Calculated properties

Q: What does r²SCAN+rVV10 give for a surface Ti atom (bonded to 8 Si, and to Cl and Ta of the adsorbate; level with the adsorbate-free surface's top heavy atom; one of 2 alike) beside intact adsorbed TaCl5 on clean C54 TiSi₂(001) surface (coverage 0.64 per nm²) (remark: the thin slab distorts; the surface is metastable, as it has a lower form; at best metastable, as a reacted form is lower)?
A: The shortest bond length Ti-Si is 2.57 Å, the longest bond length Ti-Si is 2.84 Å, the bond length Ti-Cl (to the adsorbate) is 2.38 Å and the bond length Ti-Ta (to the adsorbate) is 3.13 Å.